First-principles data

Within vdW-DF-cx, Sn2BiTe3 in Cmcm, no. 63 is found to have an energy of formation of -0.19 eV/atom.
PdCuO2 in I4122, no. 98 (temperature: 300) was studied in r2SCAN+U (remark: without scattering by spins), where its lattice thermal conductivity in its best direction at 300 K by the Boltzmann equation in r2SCAN+U equals 62.71 W/(m K), its mean lattice thermal conductivity with one isotope of each element at 300 K by the Boltzmann equation in r2SCAN+U equals 65.57 W/(m K), its lattice thermal conductivity along a at 300 K by the Boltzmann equation in r2SCAN+U equals 62.71 W/(m K), its lattice thermal conductivity along b at 300 K by the Boltzmann equation in r2SCAN+U equals 62.71 W/(m K) and its lattice thermal conductivity along c at 300 K by the Boltzmann equation in r2SCAN+U equals 59.44 W/(m K).
ZrScN2 in P63/mmc, no. 194 (wavelength: 633, thickness: 10) was studied in PBEsol, for the best-conducting or the mean polarisation, where its energy of the lowest plasmon for the best-conducting or the mean polarisation equals 1.44 eV and its photon energy at which transitions between bands give an ε2 of 1 for the best-conducting or the mean polarisation equals 1.64 eV.
SnPtTe2Cl2 in R-3m, no. 166 was studied in r2SCAN+rVV10, where its shear modulus equals 14 GPa and its Young's modulus equals 35 GPa.